Formula; Case; Theory; Ionization energy [eV]
InBiSe3; two-dimensional crystal, +2.4% uniaxial strain in its plane, at right angles to a shortest lattice vector; PBE; 5.83
GeSc2Te4; two-dimensional crystal; LDA; 5.40